Calculated properties

We ran r2SCAN meta-GGA on HfPt5Ge [P4/mmm, no. 123] and found that its electron occupation of the 4p subshell per germanium atom is 2.9 and its Ge 4p-band center vs. EF (occupied states) is -5.37 eV.
We ran r²SCAN shifted to the HSE06 gap on CuSb(PO4)2 [P21/m] and found that its threshold energy for direct absorption of 10 per micrometer is 1.06 eV.
When Cs2NiPuO6 [P-3m1, no. 164] is calculated with r²SCAN+U, the calculated energy gap is 0.29 eV.
When Cs2PbCd2Se4 [C2/m, no. 12] is calculated with r²SCAN+rVV10, the m*_DOS (electrons) is 0.80 m₀, the 300 K effective density of conduction-band states NC is 1.8e+19 cm^-3, the CB1–CB2 separation is 0.37 eV, the hole eff. mass is 1.3 m₀, the hole density-of-states effective mass is 2.5 m₀ and the effective density of states at the valence band edge at 300 K is 9.8e+19 cm^-3.
We ran r²SCAN shifted to the HSE06 gap on K3CdF7 [Cm, no. 8] and found that its n(589 nm) at 10° from the a axis is 1.39, its refractive index at 589 nm for light polarized along b is 1.39 and its refractive index n for 589 nm light polarised at 50° to the c axis is 1.65.
We ran r²SCAN+U on U3O6S2 [Amm2, no. 38] and found that its electron mass parallel to the c-axis is 12 m₀, its effective mass of electrons along the crystallographic b axis is 14 m₀ and its effective mass of electrons along the crystallographic a axis is 28 m₀.
When La6MgAg5 [Immm] is calculated with r2SCAN meta-GGA, the mean Bader charge on lanthanum atoms is 1.21 e, the mean Bader charge on magnesium atoms is -0.03 e and the mean Bader charge on silver atoms is -1.44 e.
When C14H15NO [Pc, no. 7] is calculated with r²SCAN+rVV10 shifted to the HSE06 gap, the refractive index n for 589 nm light polarised at 15° to the c axis is 1.66, the refractive index at 589 nm for light polarized along b is 1.81 and the n(589 nm) at 32° from the a axis is 2.01.
We ran r2SCAN meta-GGA on HfZrB4 [Immm, no. 71] and found that its volume is 10.1 A^3/atom.
We ran r²SCAN+rVV10 shifted to the HSE06 gap on C11H16ClN5O2 [Cc, no. 9] and found that its refractive index in the long-wavelength limit is 1.71, its high-frequency dielectric constant is 2.92, its refractive index at a wavelength of 589 nm is 1.74, its Δn(λ → ∞) is 0.154, its birefringence Δn at 589 nm is 0.176 and its Abbe no. is 34.
We ran r2SCAN meta-GGA on barium aluminum pentafluoride [C2/c, no. 15] and found that its m*_DOS (electrons) is 0.91 m₀, its 300 K effective density of conduction-band states NC is 2.2e+19 cm^-3, its CB1–CB2 separation is 0.77 eV, its hole eff. mass is 8.5 m₀, its hole density-of-states effective mass is 11 m₀ and its effective density of states at the valence band edge at 300 K is 9e+20 cm^-3.
We ran r²SCAN+rVV10 shifted to the HSE06 gap on CsLiYBr5 [C2/c, no. 15] and found that its refractive index n for 589 nm light polarised at 13° to the c axis is 1.76, its n(589 nm) at 33° from the a axis is 1.78 and its refractive index at 589 nm for light polarized along b is 1.78.